First-principles data

Within r2SCAN+U, a neutral O vacancy in α-MnMoO4 (C2/m) is found to have a vacancy-induced Δμ_tot of 0.00 Bohr magnetons.

Within DFT-r2SCAN, the neutral point defect v_O in liebenbergite (dinickel orthosilicate) is found to have a vacancy-induced Δμ_tot of 0.00 Bohr magnetons.

The neutral point defect v_La in LaAgSi₂ (Cmcm, No. 63) was studied in DFT-PBEsol, where its vacancy-induced Δμ_tot equals 0.00 Bohr magnetons.

Within DFT-r2SCAN, a neutral Zr vacancy in ZrPtZn5 (P4/mmm) is found to have a vacancy-induced Δμ_tot of 0.00 Bohr magnetons.

The neutral point defect v_S in BiOS (I4/mmm, No. 139) was studied in r2SCAN+D4, where its vacancy-induced Δμ_tot equals 0.00 Bohr magnetons.

The neutral point defect v_Ba in Ba₄Sb₂O (I4mm, No. 107) was studied in r2SCAN+rVV10, where its vacancy-induced Δμ_tot equals 0.00 Bohr magnetons.

Within r2SCAN+rVV10, a neutral S vacancy in HgPt2S3 (R-3m) is found to have a vacancy-induced Δμ_tot of 0.00 Bohr magnetons.

The neutral point defect v_O in ilmenite cadmium metatitanate was studied in DFT-r2SCAN, where its vacancy-induced Δμ_tot equals 0.00 Bohr magnetons.

The neutral point defect v_Si in Si₃As₄ (I4̄2m, No. 121) was studied in DFT-r2SCAN, where its vacancy-induced Δμ_tot equals 0.00 Bohr magnetons.

A neutral O vacancy in Rb2Al2Sb2O7 (P-3m1) was studied in r2SCAN+rVV10, where its vacancy-induced Δμ_tot equals 0.00 Bohr magnetons.

Within DFT-r2SCAN, the neutral point defect v_Ti in Ca₂Ti₃O₈ (C2/m, No. 12) is found to have a vacancy-induced Δμ_tot of 0.00 Bohr magnetons.

Within DFT-r2SCAN, a neutral Ni vacancy in L12 CoNi3 (Pm-3m) is found to have a vacancy-induced Δμ_tot of -0.56 Bohr magnetons.

The neutral point defect v_Bi in BiScTe₃ (R3m, No. 160) was studied in DFT-r2SCAN, where its vacancy-induced Δμ_tot equals 0.00 Bohr magnetons.

A neutral Bi vacancy in BaBi2F8 (C2/m) was studied in r2SCAN+rVV10, where its vacancy-induced Δμ_tot equals 0.00 Bohr magnetons.

Within DFT-r2SCAN, the neutral point defect v_S in Tl₂GeS₃ (P1̄, No. 2) is found to have a vacancy-induced Δμ_tot of 0.00 Bohr magnetons.

The neutral point defect v_Bi in BiPdS (P2₁3, No. 198) was studied in DFT-r2SCAN, where its vacancy-induced Δμ_tot equals 0.00 Bohr magnetons.